Simulation summary

DFT (PBEsol) gives the (001) surface of AgBO2 (C2/c) (3.8 Å film) a surface energy of 0.57 J/m2.

DFT (PBEsol) gives the ScZr<sub>2</sub>Rh<sub>4</sub>Zn (11-20) surface (R-3m, No. 166) (4.5 Å thick film) a surface energy of 1.74 J/m2.

r2SCAN+rVV10 gives the FeCo<sub>3</sub>Ge (001) surface (Cmcm, No. 63) (4.0 Å thick film) (remark: doubtful: it includes the strain energy of another functional's geometry) a surface energy of 2.27 J/m2.

DFT (PBEsol) gives the (10-11) surface of Ti7Cr6 (R-3m) (4.1 Å film) a surface energy of 2.69 J/m2.

PET-OMat-S (machine-learned potential) predicts that the HgSb<sub>2</sub> (110) surface (I4<sub>1</sub>/amd, No. 141) (10.3 Å thick film) has a surface energy of 0.37 J/m2.

DFT (r2SCAN) predicts that the Ba<sub>4</sub>Au<sub>3</sub> (10-11) surface (R-3m, No. 166) (9.4 Å thick film) has a surface energy of 0.47 J/m2.

DFT (r2SCAN) gives the SrMgAg<sub>5</sub> (100) surface (I-4m2, No. 119) (3.6 Å thick film) a surface energy of 0.95 J/m2.

DFT (r2SCAN) predicts that the TiGa (001) surface (I4<sub>1</sub>/amd, No. 141) (4.8 Å thick film) has a surface energy of 1.51 J/m2.

DFT (r2SCAN) gives the (100) surface of La2AgSn2 (P4/mbm) (7.6 Å film) a surface energy of 0.91 J/m2.

MS1 gives the (101) surface of SrCuAsF (P4/nmm) (11.0 Å film) (remark: doubtful: it includes the strain energy of another functional's geometry) a surface energy of 0.67 J/m2.

DFT (r2SCAN) predicts that the MgNi<sub>2</sub>Al (110) surface (Fm-3m, No. 225) (8.3 Å thick film) has a surface energy of 1.50 J/m2.

r2SCAN+rVV10 predicts that the PbSnSe<sub>2</sub> (100) surface (Cmmm, No. 65) (10.6 Å thick film) (remark: doubtful) has a surface energy of 0.50 J/m2.

SOGGA predicts that the (10-10) surface of Mg3Y3Rh2Zn (P-62m) (19.2 Å film) (remark: doubtful: it includes the strain energy of another functional's geometry) has a surface energy of 1.32 J/m2.

DFT (PBEsol) gives the (010) surface of FeN2 (Pnnm) (4.6 Å film) a surface energy of 1.16 J/m2.

DFT (LDA) gives the YSc<sub>2</sub>N<sub>3</sub> (100) surface (P2<sub>1</sub>/m, No. 11) (16.9 Å thick film) (remark: doubtful: it includes the strain energy of another functional's geometry) a surface energy of 3.05 J/m2.

PET-OMat-S (machine-learned potential) gives the Pb<sub>2</sub>FeBiO<sub>6</sub> (010) surface (C2/m, No. 12) (5.7 Å thick film) (remark: not the ground state) a surface energy of 0.67 J/m2.